DFT results

According to LAK on r²SCAN geometries, an In atom (bonded to 6 O at 2.02 to 2.45 Å) in a-InGaZnO4 obtained at a quenching rate of 3 K ps⁻¹ (melt-quench model no. 7, without defects) (remark: such values missed their lab check, which had only other elements; a learned potential made the glass) has a ¹¹⁵In nuclear quadrupole coupling constant (C_Q) of 177 MHz.